First-principles data

We ran r2SCAN on cleavage through a sheet of Ge on Si sites in the (111) plane of CoSi2 (Fm-3m) (fluorite-type structure, 2.05 Ge per nm² or 1 per 4 primitive cells of the plane, neutral cell, cut between atomic planes 1.53 Å apart, with Si outermost on both sides) (remark: not checked against measurements) and found that its change in the relaxed work of separation per Ge atom (its segregation energy from the crystal to the new surface, negative if it embrittles) is -0.71 eV, its relative change in the relaxed work of separation (from the pure crystal's) is -6.9 % and its relaxed work of separation (both faces together) is 3.13 J/m².